Computed values

At the r²SCAN ΔSCF on r²SCAN+rVV10 geometries level, a C atom (in C6H15HfN2; bonded to 2 H, N and C) of the adsorbed product of the step O-Hf(NEtMe)3* → O-Hf(NEtMe)(NMeCHMe)* + HNEtMe (earlier: Hf(NEtMe)4 binds at O-H and loses NEtMe as HNEtMe) on hydroxylated ($\bar{1}$11) face of monoclinic-phase HfO$_2$ bearing 2.3 terminal and 2.3 bridging OH groups per square nanometer (adsorption density 0.76 nm⁻²) (remark: not checked against measurements; the product may have lower forms) shows an E$_B$(C 1s) − E$_B$(C 1s of C bonded to 2 H, N and C in gas-phase Hf(NEtMe)4) of -0.08 eV, an initial-state part of the C 1s shift (relative to C bonded to 2 H, N and C in gaseous Hf(NEtMe)4) of 1.01 eV and a final-state (screening) part of the C 1s shift (relative to C bonded to 2 H, N and C in gaseous Hf(NEtMe)4) of -1.09 eV.